First-principles data

When Al₁₂Ga in R3̄m is calculated with r2SCAN, the bulk modulus is 90 GPa.